Calculated properties

Mg<sub>2</sub>CdCaO<sub>4</sub> (magnesium cadmium calcium oxide) (Cm)
functional: r2SCAN
mean distance from the O site to its 4 nearest neighbours: 2.110 Å